Calculated properties

formula  symmetry  case  functional  remark  result
gas-phase dissociative ionization e⁻ + Te(vinyl)2 → Te(vinyl)⁺ + C2H3 + 2 e⁻  -  -  ωB97M-V//ωB97X-D3(BJ)  not checked against measurements  thermochemical threshold E_th(0 K) 10.84 eV
tetragonal tantalum monophosphide (TaP)  I4_1md, #109  -  optB88-vdW//rev-vdW-DF2  not checked against measurements  harmonic formation enthalpy at 298 K relative to solid Ta and black P -0.925 eV/atom
WC  P-6m2  Na migration by the interstitial mechanism  RPBE on r2SCAN geometries  not checked against measurements  diffusion barrier along [001] 1.79 eV; E_m (3D) 1.79 eV; E_sol of Na at the highest saddle point (μ_Na = E_bulk) 13.48 eV
substitutional O at the Si site 3.3 Å below the Ni/Si-terminated NiSi(010) surface  -  O relaxes to an off-site position, axes chosen so that b < a < c  rev-vdW-DF2  this method missed its lab check on pure metals  substitution energy of O for Si (O referenced to gas-phase H2O minus H2, Si to solid Si) 2.96 eV; E_seg (vs. equivalent site 5.0 Å deep, negative when this site is preferred) -0.11 eV
surface reaction SiH(ads) → H(ads) + Si(ads) on W(110)  -  -  rev-vdW-DF2  the saddle is mainly another motion than the bond's breaking  r(Si···H) of the scissile bond in the transition structure 1.75 angstrom; abs(ν_imag) at the TS, rigid slab 227 cm⁻¹; total net Bader charge of the adsorbed species in the TS geometry -0.43 e; ZPE(TS) − ZPE(reactant state) -0.06 eV
polar orthorhombic (Pca21) ZrO2 with Y on 3.12% of the cation sites, Sc on 3.12% of the cation sites and compensating vacancies on 1.56% of the O sites  -  stress-free, one quasi-random Zr30YScO63 cell  r2SCAN+rVV10  not checked against measurements  B_H 209 GPa; modulus of rigidity (Hill average) 102 GPa
oxygen vacancy in amorphous In–Ga–Zn–O (In:Ga:Zn = 1:3:2)  -  168-atom cell, configuration 5  HSE06 (relaxed in HSE06) + transition-state theory with r2SCAN prefactors  a learned potential made the glass; not checked against measurements  E_a(D) of the defect (q = +2, 100–400 °C) 1.65 eV; common logarithm of the pre-exponential diffusion constant D₀ in cm² s⁻¹, charge state +2, 100 to 400 °C -0.5
MoO2Cl(ads) → MoO2(ads) + Cl(ads) on the Mo(321) surface  -  -  rev-vdW-DF2  this method puts whole depositions too far uphill  reaction energy for separately adsorbed reactants and products -0.93 eV
monoclinic HfO2  P21/c  Si on Hf's site, charge +1, spin 1/2, about C1 symmetry, nucleus: O with 3 Hf at 2.07 to 2.19 Å and 1 O at 2.19 Å, with the most spin  HSE06  -  p contribution to the site's PAW-sphere spin magnetisation 0.428 electrons
α-GeSe  Pnma  interstitial Ru  HSE06  a lower state may be missing; a further charge may be stable; this method missed its lab check  highest stable charge q 2 e; lowest stable charge state -2 e
intermediate in the aqueous oxidation of the Si-H bond of Si(SiH3)2F-H (a cluster model of silicon) by peracetic acid  -  3 further explicit waters, etchant at 1 mol/L, multistep oxidation; at this point: adduct  ωB97M-V/SMD//B3LYP-D4  -  Wiberg bond order between the central Si and the leaving H 0.89; net atomic charge of the silicon centre from intrinsic atomic orbitals 0.76 e; partial charge on the leaving hydrogen from intrinsic atomic orbital analysis -0.17 e; Si-O WBO (newly formed bond) 0.36
P21/c ZrO2 with 12.5% of the cations replaced by Y and 6.25% by Mo  -  stress-free, Zr26Y4Mo2O64 SQS supercell, one configuration  LDA  not checked against measurements  shortest edge length of the pseudo-cubic unit cell 5.105 angstrom; intermediate edge length of the pseudocubic cell 5.201 angstrom; longest pseudocubic axis 5.236 angstrom
TiN (100), bare  -  HfCl4 adsorbed on a full inhibitor layer of acetylacetone (enol) (bound by Hacac → C5H7O2* + ½ H2; 3.4 per nm²), surface cell area 1.78 nm², p = 10 Pa  transition-state theory on optB88-vdW//r2SCAN+rVV10  not checked against measurements; with estimated vibrations  log10 of the equilibrium fractional coverage by the intact molecule at 250 °C, ignoring reactions -8.6
Br⁻ + FeBr(CO)⁺ ion-pair channel of gas-phase FeBr2(CO) under electron impact  -  -  ωB97M-V//ωB97X-D3(BJ)  not checked against measurements  thermochemical threshold E_th(0 K) 7.80 eV
amorphous Al2O3 with 7.2 OH per 100 Å² of surface  -  reaction [C6H5S]* + Mo(CO)6 → [C6H5S]Mo(CO)5* + CO at a full inhibitor layer of benzenethiol (bound by PhSH + OH* → C6H5S* + H2O; 2.7 per nm²), surface cell area 1.11 nm², p = 10 Pa  transition-state theory on rev-vdW-DF2//r2SCAN+rVV10  not checked against measurements; from a constrained structure, not a true saddle; one patch of a glass that a learned potential made; the slab has a lower form; with estimated vibrations  log10(net TOF / s⁻¹) at 150 °C, without competing reactions -8.6; log10(net TOF / s⁻¹) at 250 °C, without competing reactions -7.1; log10(net TOF / s⁻¹) at 350 °C, without competing reactions -5.9
the gas-phase reaction GeCl3(OH) → GeCl3 + OH  -  -  a collision-limit estimate on ωB97M-V//PBE0-D3(BJ)  not checked against measurements  upper limit of log10 k∞ (k∞ in s⁻¹) at 200 °C -26.6; upper limit of log10 k∞ (k∞ in s⁻¹) at 300 °C -18.9; upper limit of log10 k∞ (k∞ in s⁻¹) at 400 °C -13.5